First-principles data

Calculations on the initial uptake of tricarbonyl(trimethylenemethane)ruthenium after the inhibitor 3-hexyne (100 Pa; a layer with a one-molecule gap in each cell wherever it stays) on bare Co(0001) versus amorphous SiO2 with 4.1 OH per nm² (precursor at 10 Pa) with transition-state theory on optB88-vdW//r²SCAN+rVV10 (no better than guessing on published processes) (remark: r2SCAN+rVV10 missed its lab check on sticking probabilities; first steps on ideal surfaces, not a film's selectivity; one patch of a glass that a learned potential made; the reference surface relaxed to a lower form; the slab has a lower form; this approach missed its lab check on selectivity; uptake on Co(0001) is rough) yield a lg of the substrate-to-substrate uptake rate ratio, Co(0001) divided by SiO2, T = 150 °C of 0.2.